Within r2SCAN, an In atom (with a share of the trapped electrons; neighbours O at 2.06, 2.10, 2.24 and 2.32 Å; nearest metal In at 2.66 Å; 5.21 Å from the defect) at interstitial H (charge -1; as a hydroxyl; nearest metals In at 2.5 Å, In at 2.5 Å, In at 2.8 Å, In at 3.0 Å and In at 3.3 Å) in a-InGaO (In:Ga = 3:1) (remark: a learned potential made the glass; it may ionize in a larger cell; metals trap two of the electrons, and in HSE06 such forms are almost never as stable as charge +1; includes a lasting rearrangement of the glass) is found to have a Δn_s in the atomic sphere relative to the same atom without the defect of 0.10. Within r2SCAN, an In atom (with a share of the trapped electrons; neighbours O at 2.23, 2.25, 2.25, 2.27 and 2.35 Å; nearest metal Zn at 2.96 Å; 1.68 Å from the defect) at an O vacancy (charge 0; the missing O was bonded to 2 In and 1 Zn; nearest metals In at 1.7 Å, In at 1.9 Å, Zn at 2.0 Å, Zn at 2.9 Å and Ga at 3.6 Å) in amorphous In-Ga-Zn oxide (In:Ga:Zn = 2:1:2) (remark: a learned potential made the glass) is found to have a Δn_s in the atomic sphere relative to the same atom without the defect of 0.09. Within r2SCAN, an In atom (with a share of the trapped electrons; neighbours O at 2.14, 2.26, 2.28, 2.34 and 2.39 Å; nearest metal In at 2.86 Å; 2.01 Å from the defect) at an O vacancy holding one H (charge -1; as H on metal; the missing O was bonded to 3 In and 1 Zn; nearest metals In at 2.0 Å, In at 2.0 Å, Zn at 2.3 Å, In at 2.5 Å and In at 3.7 Å) in amorphous In-Ga-Zn-O (In:Ga:Zn = 5:1:3) (remark: a learned potential made the glass; it may ionize in a larger cell; metals trap two of the electrons, and in HSE06 such forms are almost never as stable as charge +1) is found to have a Δn_s in the atomic sphere relative to the same atom without the defect of 0.07. Within r2SCAN, an In atom (with a share of the trapped electrons; neighbours O at 2.12, 2.13, 2.14 and 2.29 Å; nearest metal Ga at 2.64 Å; 1.69 Å from the defect) at an O vacancy (charge 0; the missing O was bonded to 2 In, 1 Ga and 1 Zn; nearest metals In at 1.7 Å, Ga at 1.8 Å, In at 2.7 Å, Zn at 2.7 Å and Ga at 3.6 Å) in amorphous In-Ga-Zn oxide (In:Ga:Zn = 3:1:2) (remark: a learned potential made the glass) is found to have a Δn_s in the atomic sphere relative to the same atom without the defect of 0.11. Within r2SCAN, an In atom (with a share of the trapped electrons; neighbours O at 2.07, 2.08 and 2.32 Å; nearest metal In at 2.79 Å; 3.04 Å from the defect) at interstitial H (charge -1; as a hydroxyl; nearest metals Zn at 2.3 Å, Zn at 2.4 Å, In at 2.8 Å, Zn at 3.0 Å and In at 3.0 Å) in a-InZnO (In:Zn = 1:2) (remark: a learned potential made the glass; it may ionize in a larger cell; metals trap two of the electrons, and in HSE06 such forms are almost never as stable as charge +1) is found to have a Δn_s in the atomic sphere relative to the same atom without the defect of 0.20. A Ga atom (with a share of the trapped electrons; neighbours O at 1.85, 1.92 and 1.92 Å; nearest metal In at 2.57 Å; 5.11 Å from the defect) at an O vacancy holding one H (charge -1; as H on metal; the missing O was bonded to 1 In and 3 Ga; nearest metals Ga at 1.4 Å, Ga at 2.0 Å, Ga at 2.3 Å, In at 3.1 Å and Ga at 3.3 Å) in a-InGaO (In:Ga = 1:2) was studied in r2SCAN (remark: a learned potential made the glass; metals trap two of the electrons, and in HSE06 such forms are almost never as stable as charge +1), where its Δn_s in the atomic sphere relative to the same atom without the defect equals 0.12. An In atom (with a share of the trapped electrons; neighbours O at 2.19, 2.21, 2.24 and 2.36 Å; H at 2.32 Å; nearest metal In at 2.88 Å; 2.06 Å from the defect) at an O vacancy holding one H (charge -1; as H on metal; the missing O was bonded to 2 In and 1 Zn; nearest metals Zn at 1.9 Å, In at 2.1 Å, In at 2.2 Å, Zn at 2.6 Å and Zn at 2.9 Å) in a-InZnO (In:Zn = 1:3) was studied in r2SCAN (remark: a learned potential made the glass; it may ionize in a larger cell; metals trap two of the electrons, and in HSE06 such forms are almost never as stable as charge +1), where its Δn_s in the atomic sphere relative to the same atom without the defect equals 0.13. A Zn atom (with a share of the trapped electrons; neighbours O at 1.92 and 2.05 Å; H at 1.81 Å; nearest metal In at 2.54 Å; 1.25 Å from the defect) at an O vacancy with one H 2.5 Å away (charge -1; as H on metal; the missing O was bonded to 1 In and 2 Zn; the metals nearest to the vacant site are Zn at 1.2 Å, In at 1.9 Å, Zn at 2.8 Å, Ga at 3.1 Å and Ga at 3.4 Å) in reduced-density amorphous InGaZnO₄ (ρ = 5.24 g cm⁻³) was studied in r2SCAN (remark: a learned potential made the glass; metals trap two of the electrons, and in HSE06 such forms are almost never as stable as charge +1), where its Δn_s in the atomic sphere relative to the same atom without the defect equals 0.06. Within r2SCAN, an In atom (with a share of the trapped electrons; neighbours O at 2.11, 2.13, 2.13 and 2.23 Å; nearest metal In at 3.07 Å; 2.0 Å from the defect) at an O vacancy (charge 0; the missing O was bonded to 3 In; nearest metals In at 1.6 Å, In at 2.0 Å, In at 2.1 Å, Zn at 3.6 Å and Zn at 3.6 Å) in a-InZnO (In:Zn = 2:1) (remark: a learned potential made the glass) is found to have a Δn_s in the atomic sphere relative to the same atom without the defect of 0.05. A Zn atom (with a share of the trapped electrons; neighbours O at 1.95, 1.96 and 2.04 Å; nearest metal Ga at 2.33 Å; 3.9 Å from the defect) at interstitial H (charge -1; as a hydroxyl; nearest metals Zn at 2.3 Å, Ga at 2.4 Å, Zn at 2.9 Å, Ga at 2.9 Å and Ga at 3.1 Å) in amorphous Ga-Zn oxide (Ga:Zn = 2:1) was studied in r2SCAN (remark: a learned potential made the glass; metals trap two of the electrons; includes a lasting rearrangement of the glass), where its Δn_s in the atomic sphere relative to the same atom without the defect equals 0.08. Within r2SCAN, a Zn atom (with a share of the trapped electrons; neighbours O at 1.99, 2.03 and 2.10 Å; nearest metal Zn at 2.64 Å; 2.45 Å from the defect) at interstitial H (charge -1; as a hydroxyl; nearest metals Zn at 2.4 Å, Zn at 2.6 Å, Zn at 2.6 Å, Zn at 2.6 Å and Zn at 2.7 Å) in a-GaZnO (Ga:Zn = 1:2) (remark: a learned potential made the glass; metals trap two of the electrons, and in HSE06 such forms are almost never as stable as charge +1; includes a lasting rearrangement of the glass) is found to have a Δn_s in the atomic sphere relative to the same atom without the defect of 0.07. Within r2SCAN, an In atom (with a share of the trapped electrons; neighbours O at 2.24, 2.25, 2.27 and 2.28 Å; nearest metal In at 2.95 Å; 5.06 Å from the defect) at interstitial H (charge -1; as a hydroxyl; nearest metals Ga at 2.4 Å, Ga at 2.7 Å, In at 2.7 Å, Ga at 2.8 Å and In at 3.2 Å) in a-InGaO (In:Ga = 1:5) (remark: a learned potential made the glass; it may ionize in a larger cell; metals trap two of the electrons, and in HSE06 such forms are almost never as stable as charge +1) is found to have a Δn_s in the atomic sphere relative to the same atom without the defect of 0.20. A Zn atom (with a share of the trapped electrons; neighbours O at 1.97, 2.03 and 2.10 Å; nearest metal Zn at 2.56 Å; 1.56 Å from the defect) at an O vacancy (charge 0; the missing O was bonded to 4 Zn; nearest metals Zn at 1.6 Å, Zn at 1.7 Å, Zn at 1.8 Å, Zn at 2.5 Å and In at 3.0 Å) in a-InZnO (In:Zn = 1:5) was studied in r2SCAN (remark: a learned potential made the glass; it may ionize in a larger cell), where its Δn_s in the atomic sphere relative to the same atom without the defect equals 0.07. A Ga atom (with a share of the trapped electrons; neighbours O at 1.79, 1.99 and 2.15 Å; nearest metal In at 2.63 Å; 1.9 Å from the defect) at an O vacancy holding one H (charge -1; as H on metal; the missing O was bonded to 1 In and 2 Ga; nearest metals In at 1.7 Å, Ga at 1.9 Å, Ga at 1.9 Å, Ga at 3.2 Å and Ga at 3.6 Å) in amorphous In-Ga-Zn-O (In:Ga:Zn = 1:4:1) was studied in r2SCAN (remark: a learned potential made the glass; metals trap two of the electrons, and in HSE06 such forms are almost never as stable as charge +1), where its Δn_s in the atomic sphere relative to the same atom without the defect equals 0.16. Within r2SCAN, a Ga atom (with a share of the trapped electrons; neighbours O at 1.85, 2.01 and 2.08 Å; nearest metal Zn at 2.57 Å; 1.59 Å from the defect) at an O vacancy with one H 2.1 Å away (charge -1; as H on metal; the missing O was bonded to 1 In, 1 Ga and 1 Zn; the metals nearest to the vacant site are Zn at 1.5 Å, Ga at 1.6 Å, In at 2.4 Å, Ga at 3.1 Å and Zn at 3.3 Å) in amorphous In-Ga-Zn-O (In:Ga:Zn = 1:3:2) (remark: a learned potential made the glass; the structure isn't a minimum in HSE06; metals trap two of the electrons, and in HSE06 such forms are almost never as stable as charge +1) is found to have a Δn_s in the atomic sphere relative to the same atom without the defect of 0.16. An In atom (with a share of the trapped electrons; neighbours O at 2.09, 2.10 and 2.18 Å; nearest metal In at 2.96 Å; 3.32 Å from the defect) at interstitial H (charge -1; as a hydroxyl; nearest metals Zn at 2.6 Å, Zn at 2.6 Å, In at 2.7 Å, In at 2.7 Å and Zn at 3.0 Å) in a-InZnO (In:Zn = 1:1) was studied in r2SCAN (remark: a learned potential made the glass; it may ionize in a larger cell; metals trap two of the electrons, and in HSE06 such forms are almost never as stable as charge +1; includes a lasting rearrangement of the glass), where its Δn_s in the atomic sphere relative to the same atom without the defect equals 0.13. A Ga atom (with a share of the trapped electrons; neighbours O at 1.88, 1.90 and 1.93 Å; nearest metal In at 2.70 Å; 1.42 Å from the defect) at an O vacancy (charge 0; the missing O was bonded to 1 In and 3 Ga; nearest metals Ga at 1.4 Å, In at 2.0 Å, Ga at 2.3 Å, Ga at 2.6 Å and Ga at 3.5 Å) in amorphous In-Ga-Zn-O (In:Ga:Zn = 1:2:1) was studied in r2SCAN (remark: a learned potential made the glass), where its Δn_s in the atomic sphere relative to the same atom without the defect equals 0.11. A Zn atom (with a share of the trapped electrons; neighbours O at 1.94, 2.02 and 2.06 Å; nearest metal Zn at 2.38 Å; 2.4 Å from the defect) at interstitial H (charge -1; as a hydroxyl; nearest metals Zn at 2.3 Å, Zn at 2.3 Å, Zn at 2.4 Å, Zn at 2.4 Å and Zn at 2.5 Å) in a-GaZnO (Ga:Zn = 1:5) was studied in r2SCAN (remark: a learned potential made the glass; it may ionize in a larger cell; metals trap two of the electrons, and in HSE06 such forms are almost never as stable as charge +1; includes a lasting rearrangement of the glass), where its Δn_s in the atomic sphere relative to the same atom without the defect equals 0.07. Within r2SCAN, an In atom (with a share of the trapped electrons; neighbours O at 2.27, 2.29, 2.31 and 2.42 Å; nearest metal Ga at 2.85 Å; 1.67 Å from the defect) at an O vacancy holding one H (charge -1; as H on metal; the missing O was bonded to 1 In, 1 Ga and 1 Zn; nearest metals In at 1.7 Å, Ga at 1.8 Å, Ga at 2.7 Å, Ga at 3.1 Å and In at 3.7 Å) in amorphous In-Ga-Zn oxide (In:Ga:Zn = 3:2:1) (remark: a learned potential made the glass; metals trap two of the electrons, and in HSE06 such forms are almost never as stable as charge +1; includes a lasting rearrangement of the glass) is found to have a Δn_s in the atomic sphere relative to the same atom without the defect of 0.21. An In atom (with a share of the trapped electrons; neighbours O at 2.16, 2.19, 2.24 and 2.24 Å; nearest metal In at 3.16 Å; 1.96 Å from the defect) at an O vacancy holding one H (charge -1; as H on metal; the missing O was bonded to 3 In and 1 Zn; nearest metals In at 2.0 Å, In at 2.0 Å, Zn at 2.3 Å, In at 2.7 Å and Zn at 3.2 Å) in amorphous In-Ga-Zn oxide (In:Ga:Zn = 4:2:3) was studied in r2SCAN (remark: a learned potential made the glass; it may ionize in a larger cell; metals trap two of the electrons, and in HSE06 such forms are almost never as stable as charge +1), where its Δn_s in the atomic sphere relative to the same atom without the defect equals 0.13. Within r2SCAN, an In atom (with a share of the trapped electrons; neighbours O at 2.09, 2.16, 2.33 and 2.50 Å; nearest metal In at 2.88 Å; 5.89 Å from the defect) at interstitial H (charge -1; as a hydroxyl; nearest metals In at 2.4 Å, In at 2.7 Å, In at 2.8 Å, Ga at 2.9 Å and In at 3.4 Å) in amorphous In-Ga-Zn-O (In:Ga:Zn = 10:1:1) (remark: a learned potential made the glass; the structure isn't a minimum in HSE06; it may ionize in a larger cell; metals trap two of the electrons, and in HSE06 such forms are almost never as stable as charge +1; includes a lasting rearrangement of the glass) is found to have a Δn_s in the atomic sphere relative to the same atom without the defect of 0.17. Within r2SCAN, an In atom (with a share of the trapped electrons; neighbours O at 2.08, 2.11 and 2.18 Å; nearest metal Ga at 2.71 Å; 1.66 Å from the defect) at an O vacancy (charge 0; the missing O was bonded to 2 In and 1 Ga; nearest metals Ga at 1.5 Å, In at 1.7 Å, In at 2.5 Å, Ga at 2.8 Å and Zn at 3.1 Å) in amorphous In-Ga-Zn-O (In:Ga:Zn = 2:3:1) (remark: a learned potential made the glass) is found to have a Δn_s in the atomic sphere relative to the same atom without the defect of 0.10. Within r2SCAN, a Ga atom (with a share of the trapped electrons; neighbours O at 1.90, 1.94 and 1.99 Å; nearest metal Zn at 2.47 Å; 1.79 Å from the defect) at an O vacancy holding one H (charge -1; as H on metal; the missing O was bonded to 1 Ga and 3 Zn; nearest metals Zn at 1.7 Å, Ga at 1.8 Å, Zn at 2.1 Å, Zn at 2.1 Å and Ga at 3.4 Å) in amorphous In-Ga-Zn-O (In:Ga:Zn = 1:3:6) (remark: a learned potential made the glass; it may ionize in a larger cell; metals trap two of the electrons, and in HSE06 such forms are almost never as stable as charge +1) is found to have a Δn_s in the atomic sphere relative to the same atom without the defect of 0.15.